First-principles data

orthorhombic ordered Hf₀.₅Zr₀.₅NbO₄ [Amm2, No. 38] (-1% isotropic strain within the (001) plane) was studied in r2SCAN, where its longest distance from Hf to its first shell of neighbours equals 2.366 Å and its strain normal to the (001) plane equals 0.543 %.
Within PBEsol, orthorhombic ordered Hf₀.₅Ti₀.₅Ge [Pmma, No. 51] (+1% isotropic strain within the (001) plane) is found to have a longest distance from Hf to its first shell of neighbours of 3.057 Å and a strain normal to the (001) plane of -1.414 %.
orthorhombic hafnium zirconium niobium nitride (HfZrNbN₃) [Imm2, No. 44] (+1.6% isotropic strain within the (001) plane) was studied in PBE, where its longest distance from Hf to its first shell of neighbours equals 2.285 Å and its strain normal to the (001) plane equals -1.260 %.
Within r2SCAN, HfZrN [Pm] (-1.5% biaxial strain in the (001) plane) is found to have a longest distance from Hf to its first shell of neighbours of 2.242 Å and a strain normal to the (001) plane of 0.362 %.
Within LDA, monoclinic HfZr₆CN₆ [Cm, No. 8] (+0.75% isotropic strain within the (100) plane) is found to have a longest distance from Hf to its first shell of neighbours of 2.284 Å and a strain normal to the (100) plane of -0.420 %.
HfZrO4 [Pc] (+1% biaxial strain in the (010) plane) was studied in PBEsol, where its longest distance from Hf to its first shell of neighbours equals 2.225 Å and its strain normal to the (010) plane equals -0.696 %.
monoclinic hafnium zirconium niobium nitride (HfZr₂Nb₂N₅) [Cm, No. 8] (under uniaxial strain of +3% in the [010] direction) was studied in PBEsol, where its longest distance from Hf to its first shell of neighbours equals 2.278 Å and its mean transverse strain equals -0.847 %.
Within PBEsol, Hf2Ti3N5 [Immm] (+1.5% biaxial strain in the (010) plane) is found to have a longest distance from Hf to its first shell of neighbours of 2.269 Å and a strain normal to the (010) plane of -0.517 %.
orthorhombic rubidium scandium hafnium oxide (RbScHf₂O₆) [Amm2, No. 38] (under 5 GPa) was studied in r2SCAN, where its longest distance from Hf to its first shell of neighbours equals 2.136 Å and its change in volume equals -3.095 %.
orthorhombic iridium hafnium niobium oxide (IrHf₂NbO₈) [Cmm2, No. 35] was studied in LDA, where its longest distance from Hf to its first shell of neighbours equals 2.134 Å.
Within PBEsol, orthorhombic ordered Hf₀.₅Ti₀.₅O₂ [Pmn2₁, No. 31] (under uniaxial strain of -3% in the [010] direction) is found to have a longest distance from Hf to its first shell of neighbours of 2.090 Å and a mean transverse strain of 0.634 %.
monoclinic HfSSe [P2₁/m, No. 11] (under uniaxial strain of +0.8% in the [001] direction) was studied in PBE+D3(BJ), where its longest distance from Hf to its first shell of neighbours equals 2.674 Å and its mean transverse strain equals -0.143 %.
orthorhombic ordered Hf₀.₂₅Ti₀.₇₅Si [Pmmm, No. 47] (under 2.5 GPa) was studied in r2SCAN, where its longest distance from Hf to its first shell of neighbours equals 2.908 Å and its change in volume equals -1.890 %.
Y2HfTiO7 [Cm] (+1% biaxial strain in the (100) plane) was studied in PBEsol, where its longest distance from Hf to its first shell of neighbours equals 1.999 Å and its strain normal to the (100) plane equals -0.992 %.
orthorhombic hafnium niobium oxide (HfNb₃O₈) [Pmmm, No. 47] (+0.8% isotropic strain within the (001) plane) was studied in r2SCAN, where its longest distance from Hf to its first shell of neighbours equals 2.068 Å and its strain normal to the (001) plane equals -0.402 %.
Within PBEsol, orthorhombic hafnium cobalt ruthenium boride (Hf₃CoRu₂B₃) [Amm2, No. 38] is found to have a longest distance from Hf to its first shell of neighbours of 2.796 Å.
Within r2SCAN, Mg4HfTiO8 [P2221] (+1.6% biaxial strain in the (001) plane) is found to have a longest distance from Hf to its first shell of neighbours of 2.132 Å and a strain normal to the (001) plane of -1.764 %.
orthorhombic titanium hafnium niobium oxide (TiHf₂NbO₈) [Cmmm, No. 65] (+2.4% isotropic strain within the (001) plane) was studied in PBEsol, where its longest distance from Hf to its first shell of neighbours equals 2.128 Å and its strain normal to the (001) plane equals -1.585 %.
orthorhombic tin hafnium fluoride (Sn₃HfF₁₀) [Pmmm, No. 47] (under 9 GPa) was studied in PBE, where its longest distance from Hf to its first shell of neighbours equals 2.161 Å and its change in volume equals -9.069 %.
Within r2SCAN, HfZr3O8 [Pmm2] is found to have a longest distance from Hf to its first shell of neighbours of 2.058 Å.
Within r2SCAN, monoclinic TiHfCN [Pm, No. 6] (under uniaxial strain of -0.8% in the [001] direction) is found to have a longest distance from Hf to its first shell of neighbours of 2.295 Å and a mean transverse strain of 0.159 %.
HfSnS4 [Cmmm] (+1% biaxial strain in the (001) plane) was studied in PBE, where its longest distance from Hf to its first shell of neighbours equals 2.612 Å and its strain normal to the (001) plane equals -0.728 %.
monoclinic titanium hafnium niobium carbide (TiHf₂NbC₄) [C2/m, No. 12] (+1.6% isotropic strain within the (100) plane) was studied in r2SCAN, where its longest distance from Hf to its first shell of neighbours equals 2.328 Å and its strain normal to the (100) plane equals -0.797 %.
Within r2SCAN, Hf3TiNb2N6 [C2/m] (-1.5% uniaxial strain along [001]) is found to have a longest distance from Hf to its first shell of neighbours of 2.229 Å and a mean transverse strain of 0.405 %.